1. gas-phase dissociation SiEtF3 → SiF3 + C2H5: ωB97M-V//ωB97X-D3(BJ) (remark: not checked against measurements) energy required to break the bond at T = 0 K 4.24 eV
2. isolated neutral La–W diatomic system, lowest electronic state found: scalar-relativistic r²SCAN HOMO energy at 0.9 Å -2.57 eV, HOMO energy at 1 Å -2.90 eV, HOMO energy at 1.1 Å -3.81 eV, HOMO energy at 1.2 Å -4.64 eV, HOMO energy at 1.3 Å -4.18 eV, HOMO energy at 1.4 Å -4.22 eV
3. reaction Rh(C2H4)2(Cp)* → Rh(C2H4)(Cp)* + C2H4* on Rh(111) precovered with 1.9 (Cp) per nm², 1.57 nm² cell: rev-vdW-DF2 (remark: this method missed its lab check on clean surfaces' barriers; any barrier to entering the layer is left out; only an estimate, as no saddle converged) TS energy vs. gas-phase reactant 0.10 eV
4. tetragonal (P4mm) BaTiO3(001) sandwiched between short-circuited Ir(001) electrodes, 16 cation planes thick, ending in TiO2 below and BaO above, fcc Ir strained to fit the film, abrupt single-domain model: RPBE on r²SCAN+rVV10 geometries (remark: not checked against measurements; carriers spilled into the film in r2SCAN+rVV10, so barriers and fields reflect a pinned band edge, not the interface; such voltages were far off in lab checks, mostly with the wrong sign) (φn^top − φn^bottom)/e at zero displacement field 0.28 V